DFT results

compound & symmetry & method & result \\
\hline
Ba$_{4}$Sn$_{2}$F (barium tin fluoride) & I4/mmm, No. 139 & DFT (r2SCAN) & d$_{NN}$(Ba–F) 2.67 Å; d$_{NN}$(Ba–Sn) 3.53 Å \\
RuUAsO & P4/nmm, No. 129 & DFT (r2SCAN) & d$_{NN}$(U–O) 2.37 Å; d$_{NN}$(Ru–As) 2.42 Å \\